hexagonal AlC2Mn in #194
functional: r2SCAN
bulk modulus K: 220 GPa

cubic ordered Zr0.5Ti0.5Al2 in #216
functional: r2SCAN
bulk modulus K: 121 GPa

orthorhombic Cu5Tb2Zn2 in #36, no spin
functional: PBE
bulk modulus K: 91 GPa

tetragonal B2HNb2Rh in #127
functional: r2SCAN
bulk modulus K: 272 GPa

hexagonal Au3KPt2 in #191
functional: r2SCAN
bulk modulus K: 101 GPa

hexagonal PbRh in #191
functional: PBE
bulk modulus K: 110 GPa

CaLu4ON4 in I4/mmm
functional: r2SCAN
bulk modulus K: 169 GPa

TiRu3B in Pm-3m
functional: r2SCAN
bulk modulus K: 260 GPa

monoclinic ordered K0.5Na0.5BeF3 in #15
functional: r2SCAN
bulk modulus K: 45 GPa

CoNiBe2 in Fm-3m
functional: r2SCAN
bulk modulus K: 210 GPa

rhombohedral B12Cr2V3 in #166
functional: r2SCAN
bulk modulus K: 246 GPa

tetragonal Al3Ga2GeTi2 in #99
functional: r2SCAN
bulk modulus K: 115 GPa

tetragonal CdPd2Ti6 in #139
functional: r2SCAN
bulk modulus K: 132 GPa

trigonal CN4Zr2 in #164
functional: r2SCAN+rVV10
bulk modulus K: 174 GPa

W in Im-3m
functional: PBE
bulk modulus K: 306 GPa
measured: bulk modulus 310 GPa (bcc, 298 K)

TlCuHfSe3 in Cmcm
functional: r2SCAN+rVV10
bulk modulus K: 46 GPa

D024 HfPt3
functional: r2SCAN
bulk modulus K: 251 GPa

MnBe5P4 in I-4
functional: r2SCAN+rVV10
bulk modulus K: 86 GPa

orthorhombic Co4Hf3Si4 in #71, no spin
functional: r2SCAN
bulk modulus K: 200 GPa

rhombohedral B4Os5Re2 in #166
functional: r2SCAN
bulk modulus K: 383 GPa

cubic O3SrV in #221
functional: r2SCAN
bulk modulus K: 198 GPa

LiBeN in P21/c
functional: r2SCAN
bulk modulus K: 108 GPa

tetragonal Au6CdY in #123
functional: PBE
bulk modulus K: 107 GPa

Rb2NaAu3As2 in R-3m
functional: r2SCAN+rVV10
bulk modulus K: 30 GPa

cubic Os3Ta in #221
functional: PBE
bulk modulus K: 335 GPa

tetragonal HHf4Sb2 in #107
functional: r2SCAN
bulk modulus K: 127 GPa

monoclinic GeKS4Y in #4
functional: r2SCAN+rVV10
bulk modulus K: 29 GPa

AlSb in F-43m
functional: r2SCAN+rVV10
bulk modulus K: 57 GPa
measured: bulk modulus 58.2 GPa (zincblende)

cubic F6GaLiRb2 in #225
functional: r2SCAN
bulk modulus K: 50 GPa

B2 TbZn
functional: PBE
bulk modulus K: 57 GPa

orthorhombic C2NZr3 in #71
functional: r2SCAN
bulk modulus K: 243 GPa

CsAgCu2Te2 in P-1
functional: r2SCAN+rVV10
bulk modulus K: 30 GPa